{"formula": "monoclinic Ta3NbO4(AsO4)4", "sg": "P2_1, No. 4", "xc": "DFT (r2SCAN)", "formation energy per atom [eV per atom]": -2.20}
{"formula": "monoclinic Hf2Si3", "sg": "P2/m, No. 10", "xc": "DFT (r2SCAN)", "formation energy per atom [eV per atom]": -0.48}
{"formula": "triclinic Ca2Cd15Al2Si6O32", "sg": "P-1, No. 2", "xc": "DFT (r2SCAN)", "formation energy per atom [eV per atom]": -2.15}
{"formula": "Na6Zn3Si3Se8S4", "sg": "I-42m", "xc": "r2SCAN+rVV10", "formation energy per atom [eV per atom]": -0.98}
{"formula": "cubic Laves phase SrIr2", "xc": "DFT (r2SCAN)", "formation energy per atom [eV per atom]": -0.33}
{"formula": "monoclinic CaPbI4", "sg": "C2/m, No. 12", "xc": "r2SCAN+rVV10", "formation energy per atom [eV per atom]": -1.29}
{"formula": "tetragonal CsNbN2", "sg": "I-42d, No. 122", "xc": "DFT (r2SCAN)", "formation energy per atom [eV per atom]": -1.01}
{"formula": "trigonal Ni11O10", "sg": "P-3m1, No. 164", "xc": "DFT (r2SCAN)", "formation energy per atom [eV per atom]": -1.07}
{"formula": "RbLaGeO4", "sg": "Pnma", "xc": "r2SCAN+rVV10", "formation energy per atom [eV per atom]": -2.63}
{"formula": "V2Mo3O12", "sg": "C2/c", "xc": "r2SCAN+U", "formation energy per atom [eV per atom]": -2.12}
{"formula": "Na3TmSi2O7", "sg": "P63", "xc": "DFT (r2SCAN)", "formation energy per atom [eV per atom]": -2.93}
{"formula": "Nd4Si2O7Te2Se", "sg": "I41/amd", "xc": "DFT (r2SCAN)", "formation energy per atom [eV per atom]": -2.95}